Q: What does optB86b-vdW give for a bilayer of GaSe-type Ga2SSe (S-Ga-Ga-Se from the bottom) on GaS in AbbA CbbC stacking (stacking notation starts at the bottom, capitals mark anions, common in-plane lattice imposed on the layers) (remark: not checked against measurements; sensitive to the choice of valence shells)?
A: The energy relative to AbbA BaaB stacking is -1.96 meV per unit cell and the interlayer spacing between the facing atomic planes is 3.087 Å.